- H2 adsorbed on Al-terminated D023-ZrAl3(110): rev-vdW-DF2 d_H–H of the adsorbed species 0.75 Å